Computed values

| crystal | space group | theory | result |
|---|---|---|---|
| Mg2TiRh3 | Cmmm, no. 65 | a learned potential, quasi-harmonic to first order, on a structure that the potential relaxed and DFT didn't | direction-averaged linear CTE at 300 K (MLIP) 10.0 10⁻⁶/K; MLIP-predicted mean CLTE, 300 K to 1000 K 10.7 10⁻⁶/K; average Grüneisen parameter at 300 K from a machine-learning potential 1.71; constant-volume temperature derivative of pressure at 300 K from a machine-learned force field 4.45 MPa/K; α_a(300 K) from a machine-learned interatomic potential 9.8 10⁻⁶/K; b-axis CTE at 300 K (ML potential) 9.5 10⁻⁶/K |
| spinel Ni2GeO4 | - | a learned potential, quasi-harmonic to first order, on a structure that the potential relaxed and DFT didn't | direction-averaged linear CTE at 300 K (MLIP) 5.6 10⁻⁶/K; MLIP-predicted mean CLTE, 300 K to 1000 K 7.1 10⁻⁶/K; average Grüneisen parameter at 300 K from a machine-learning potential 1.14; constant-volume temperature derivative of pressure at 300 K from a machine-learned force field 3.51 MPa/K; α_a(300 K) from a machine-learned interatomic potential 5.6 10⁻⁶/K; b-axis CTE at 300 K (ML potential) 5.6 10⁻⁶/K |
| Zn3Te2Se | Cc | a learned potential, quasi-harmonic to first order, on a structure that the potential relaxed and DFT didn't | direction-averaged linear CTE at 300 K (MLIP) 7.3 10⁻⁶/K; MLIP-predicted mean CLTE, 300 K to 1000 K 7.7 10⁻⁶/K; average Grüneisen parameter at 300 K from a machine-learning potential 0.83; constant-volume temperature derivative of pressure at 300 K from a machine-learned force field 1.25 MPa/K |
| Y5AsSe4 | Immm, no. 71 | a learned potential, quasi-harmonic to first order, on a structure that the potential relaxed and DFT didn't | direction-averaged linear CTE at 300 K (MLIP) 11.2 10⁻⁶/K; MLIP-predicted mean CLTE, 300 K to 1000 K 11.6 10⁻⁶/K; average Grüneisen parameter at 300 K from a machine-learning potential 1.75; constant-volume temperature derivative of pressure at 300 K from a machine-learned force field 2.95 MPa/K; α_a(300 K) from a machine-learned interatomic potential 11.2 10⁻⁶/K; b-axis CTE at 300 K (ML potential) 11.3 10⁻⁶/K |